compound; space group; functional; remark; enthalpy of formation [eV atom⁻¹]
LaErLi2Si2; P-3m1; PET-OMat-S (machine-learned potential); -; -0.56
monoclinic Mg6STeSe4; #12; optPBE-vdW; doubtful: it includes the strain energy of another functional's geometry; -1.27
rhombohedral CdIn4Sb4S; #160; r²SCAN; -; -0.32
Ti2NbS3Te3; P3m1; r2SCAN+D3(BJ); -; -1.06
hexagonal Ti4AuHgC2; #187; MS-B86bl; -; -0.69
orthorhombic Ti4Mn3Ru; #47; MS-PBEl; -; -0.39
rhombohedral SnGeSc4Te8; #160; HSE; -; -0.99
hexagonal YPd2Mg3; #191; r2SCAN+rVV10; doubtful: it includes the strain energy of another functional's geometry; -0.54